Simulation summary

C vacancy near the interface of SiO₂ on the (11̄00) face of 4H-SiC, d = 0.2 Å into 4H-SiC (interface 1), bonds to 1 O + 3 Si; HSE06 hybrid DFT (remark: one site in one model; one charge is only metastable; the defect moves or rebonds away from this site; its rebonding leaves an atom further out short of a bond; this method missed its lab check; includes rebonding); Franck–Condon level for -1 → 0 above the valence band top of 4H-SiC 2.86 eV; relaxation energy after the vertical transition from charge -1 to 0 0.95 eV; configuration-coordinate difference ΔQ between the 0 and -1 charge states 2.5 amu^½ Å